MnZnF4 (space group P-1) was studied in r2SCANh (remark: not the ground state), where its calculated band gap equals 3.1 eV.
Within r2SCAN50, YNaGe2S4 (space group P2/m) is found to have a calculated band gap of 3.9 eV.